{"formula": "Pb4Zn2SeTe5", "sg": "Pm", "case": "-1% strain applied along the [100] axis", "xc": "GGA-PBE", "remark": "doubtful", "m_h* (harmonic average over directions) [mₑ]": 0.505}
{"formula": "GeBiSbS4", "case": "sheet", "xc": "rev-vdW-DF2", "a-axis length [Å]": 3.888, "⟨d_NN⟩ [Å]": 2.678, "thickness between the outermost atoms [Å]": 10.12, "shortest bond length from S to its first coordination sphere [Å]": 2.523, "d_max from S to its first coordination shell [Å]": 3.145}
{"formula": "GaAl2As3", "sg": "P3m1", "xc": "r²SCAN", "cell volume per atom [Å3/atom]": 22.9}
{"formula": "Zr2SeS", "sg": "Imm2", "xc": "LDA", "mean density of states in a window of roughly ±0.2 eV centred on E_F [states/eV per atom]": 0.105}
{"formula": "Ni2ZnTi", "sg": "Fm-3m", "xc": "GGA-PBEsol", "calculated density [g/cc]": 7.898, "⟨d_NN⟩ [Å]": 2.507, "a-axis length [Å]": 5.789, "⟨d_NN⟩ (Ti site, 8-fold coordination) [Å]": 2.507}
{"formula": "CuH2", "sg": "P4_2/mnm", "xc": "GGA-PBE", "E_form [eV/atom]": 0.28}
{"formula": "C", "case": "sheet, ε_biax = +3.2% in plane", "xc": "GGA-PBE", "remark": "doubtful", "work function [eV]": 4.51}
{"formula": "Rb2AuCuO2", "sg": "C2/m", "xc": "GGA-PBE", "CBM effective mass [mₑ]": 1.04}
{"formula": "SiGe", "sg": "Cm", "case": "+3% strain applied along the [100] axis", "xc": "Tersoff (force field)", "E(ε) − E(0) [meV/atom]": 7.323, "tension-positive uniaxial stress [GPa]": 3.390}
{"formula": "Cd2SeTe", "sg": "R-3m", "xc": "GGA-PBE", "mean density of states in a window of roughly ±0.2 eV centred on E_F [states/eV per atom]": 0.302, "average Fermi velocity [10⁵ m/s]": 4.250}
{"formula": "Hf2TaS5Se", "sg": "P3m1", "case": "+3% strain applied along the [1-100] axis", "xc": "PBE+D3(BJ)", "average strain perpendicular to the loading direction [%]": -0.508}
{"formula": "Ag5InSnSb", "sg": "Pmm2", "xc": "LDA", "cell volume per atom [Å3/atom]": 18.9}